Computed values

Calculations on CdMg$_{2}$ZnS$_{4}$ (P3m1, #156) with DFT-HSE06 yield a calculated smallest direct gap of 3.034 eV and a hole mass (harmonic mean over directions) of 0.596 m_e.
Calculations on ScGaAl$_{2}$O$_{6}$ (P$\bar{3}$m1, #164) (+3% uniaxial strain along [0001]) with GLLB-SC yield a calculated smallest direct gap of 5.825 eV.
With mBEEF, we obtain for CdGeCl6 (R-3) a calculated smallest direct gap of 2.124 eV.
Calculations on Zr$_{3}$GeO$_{8}$ (I$\bar{4}$2m, #121) with PBE0 yield a calculated smallest direct gap of 6.732 eV.
Calculations on C22H14N2O2S (C2/c) (+1.6% biaxial strain in the (100) plane, other dimensions held) with PBE0-1/3 yield a calculated smallest direct gap of 3.846 eV.
With HSE06+D3, we obtain for La$_{2}$GeCl$_{2}$ (R$\bar{3}$m, #166) a calculated smallest direct gap of 0.944 eV and a hole mass (harmonic mean over directions) of 0.734 m_e.
Calculations on LiCdInSe3 (Cm) with DFT-HSE06 yield a calculated smallest direct gap of 2.007 eV and a hole mass (harmonic mean over directions) of 0.461 m_e.
Experimentally, unstrained WO3 (P21/c) has a smallest direct gap of 3.5 eV (direct optical gap, photoelectrochemical). Calculations on tungstia (P4/nmm, #129) (+0.75% shear strain between [001] and [100]) with DFT-HSE06 yield a calculated smallest direct gap of 1.730 eV, an energy relative to the unstrained cell of 0.166 meV/atom and a shear stress of 0.472 GPa.
With GW (G₀W₀@r²SCAN), we obtain for Mg$_{2}$CdSnO$_{4}$ (Imm2, #44) a calculated smallest direct gap of 2.888 eV.
With LDA+U, we obtain for Ca$_{2}$Cu$_{2}$ZnO$_{2}$S$_{2}$ (I4/mmm, #139) a calculated smallest direct gap of 2.209 eV.
With DFT-HSE06, we obtain for Bi$_{3}$NbO$_{7}$ (C222$_{1}$, #20) a calculated smallest direct gap of 3.184 eV.
With DFT-HSE06, we obtain for Pb$_{3}$Zn$_{2}$S$_{2}$Te$_{3}$ (Imm2, #44) (on the lattice of Cd3Zn2S2Te3) a calculated smallest direct gap of 0.531 eV.